Task: estimate the LAK on r2SCAN geometries result for an In atom (bonded to 5 O at 2.05 to 2.25 Å) in InGaZnO$_{4}$ (amorphous) (defect-free, melt-quenched sample 5) (remark: such values missed their lab check, which had only other elements; a learned potential made the glass).
Answer: ¹¹⁵In NQCC (C_Q) -176 MHz